Simulation summary

According to PBEsol, ScInS₂ (space group #166) (remark: without LO-TO splitting) has an ω_max(Γ) of 315 cm⁻¹.
At the r2SCAN level, the Ni₃Sn (001) surface (space group #59) (13.5-Å-thick slab) shows a D(E) averaged from about 0.2 eV below to about 0.2 eV above EF of 0.865 states/eV per atom.
According to MACE-MPA-0 (machine-learned potential), Lu₈CNO₆ (space group #225) has a polycrystalline shear wave velocity of 2.487 km s⁻¹ and a Debye characteristic temperature from elastic data of 349.6 K.
At the PBEsol level, Sc₄BiTe₃ (space group #65) shows a Debye characteristic temperature from elastic data of 258.9 K.
At the r2SCAN level, the Y₃Au₄Ga₂ (010) surface (space group #12) (9.0-Å-thick slab) shows a surface energy per unit area of 1.41 J/m2.
At the PET-MAD-S 1.6 (machine-learned potential) level, a neutral Si vacancy (next to 3 Hf, 1 Si and 5 Ta) in Hf2Ta3Si4 (space group P21/c) (36-atom cell, from the pure elements) shows a formation energy E_f of 2.71 eV.
According to rVV10, Sn₄S₄Se₃Te (space group #6) has a D(E) averaged from about 0.4 eV below to about 0.4 eV above EF of 0.188 states/eV per atom.
At the TM level, a neutral Al-on-Pt antisite defect (Al_Pt) in LaPtPdAl₂ (space group #129) (pure-element reservoirs, 30-atom supercell) (remark: doubtful: it includes the strain energy of another functional's geometry) shows a formation energy E_f of 1.51 eV.
According to BEEF-vdW, ScNi₂Pt₂Zn (space group #44) has a D(E) averaged from about 0.4 eV below to about 0.4 eV above EF of 0.625 states/eV per atom.
According to HSEsol, Cd₃Zn₄O₇ (space group #160) has a theoretical maximum bandgap in the neighbourhood of the Fermi energy of 1.137 eV and a theoretical gap between the highest occupied and lowest unoccupied levels of 1.137 eV.
According to PET-OMAD-S (machine-learned potential), the (100) surface of TiRh5 (space group Cmmm) (5.7 Å film) has a surface energy per unit area of 2.57 J/m2.
According to HISS, RbBeI₃ (space group #12) has a theoretical minimum vertical band gap of 5.372 eV.